According to r2SCAN on HSE06 geometries, N substituting for O (NO) in baddeleyite-type hafnium(IV) oxide (charge +2, spin 1/2, on the O site with 3 Hf at a mean 2.08 Å, about C1 symmetry, nucleus: N with 1 O at 1.39 Å and 2 Hf at 2.14 to 2.24 Å, part of the defect and with the most spin) has a ¹⁴N quadrupole coupling constant e²qQ/h of -7.10 MHz and a Voronoi spin population of the atom of 0.766 electrons.
According to r2SCAN on HSE06 geometries, N substituting for O adjacent to Sn substituting for Si (NO–SnSi) in alpha-quartz silicon(IV) oxide (charge 0, spin 1/2, about C1 symmetry, nucleus: N with 1 Si at 1.71 Å and 1 Sn at 1.99 Å, part of the defect and with the most spin) has a ¹⁴N quadrupole coupling constant e²qQ/h of 4.90 MHz and a Voronoi spin population of the atom of 0.903 electrons.
According to r2SCAN on HSE06 geometries, a vacancy of Ga in wurtzite GaN (P63mc) (charge 0, spin 3/2, about C3v symmetry, nucleus: N with 3 Ga at 1.92 Å, with the most spin, mean of 4 alike) has a ¹⁴N quadrupole coupling constant e²qQ/h of 2.74 MHz and a Voronoi spin population of the atom of 0.654 electrons.
At the r2SCAN on HSE06 geometries level, a N antisite on the O site adjacent to an O-site vacancy (NO–VO) in sinoite (disilicon dinitride oxide) (charge 0, spin 1/2, about Cs symmetry, nucleus: N with 3 Si at 1.72 to 1.73 Å, 2.74 Å from the atom with the most spin, mean of 2 alike) shows a ¹⁴N quadrupole coupling constant e²qQ/h of -1.88 MHz and a Voronoi spin population of the atom of 0.037 electrons.